1. monoclinic HfO2, Ru_i, charge +1, spin 1/2, about Ci symmetry, nucleus: Hf with 7 O at 2.03 to 2.28 Å, 3.3 Å from the atom with the most spin, mean of 2 alike: HSE06 (remark: hardly checked against measurements for such a metal; the isotropic part lacks core polarization) isotropic ¹⁷⁷Hf hyperfine coupling a -1.22 MHz, axial ¹⁷⁷Hf hyperfine coupling b (A∥ = a + 2b) -0.07 MHz